Computed values

[the Bethe-Salpeter equation (on r²SCAN's bands)] LiAsF6·3H2O [P63mc]: total oscillator strength f_tot of the first bright exciton = 0.18 per nm³, singlet–triplet energy gap ΔEST = 337.8 meV, oscillator strength f of the lowest-energy bright exciton, maximized over light polarization = 0.6 per nm³, S1 exciton binding energy (BSE) = 1.523 eV, energy separation from S1 to the first bright excitonic state = 136 meV, energy of the first non-dark singlet exciton relative to the lowest singlet = 136 meV
[the Bethe-Salpeter equation (on r²SCAN's bands)] NaBaSeF [P4/nmm]: total oscillator strength f_tot of the first bright exciton = 4.18 per nm³, singlet–triplet energy gap ΔEST = 135.9 meV, oscillator strength f of the lowest-energy bright exciton, maximized over light polarization = 6.3 per nm³, S1 exciton binding energy (BSE) = 0.449 eV, energy separation from S1 to the first bright excitonic state = 0.000 meV, energy of the first non-dark singlet exciton relative to the lowest singlet = 0.000 meV
[the Bethe-Salpeter equation (on r²SCAN's bands)] ordered Cs0.5Rb0.5Cl [P4/mmm]: total oscillator strength f_tot of the first bright exciton = 3.68 per nm³, singlet–triplet energy gap ΔEST = 145.9 meV, oscillator strength f of the lowest-energy bright exciton, maximized over light polarization = 5.5 per nm³, S1 exciton binding energy (BSE) = 0.943 eV, energy separation from S1 to the first bright excitonic state = 0.000 meV, energy of the first non-dark singlet exciton relative to the lowest singlet = 0.000 meV
[the Bethe-Salpeter equation (on r²SCAN's bands)] alpha-LiGaO2 [R-3m]: total oscillator strength f_tot of the first bright exciton = 1.08 per nm³, singlet–triplet energy gap ΔEST = 90.0 meV, S1 exciton binding energy (BSE) = 0.501 eV, energy separation from S1 to the first bright excitonic state = 106 meV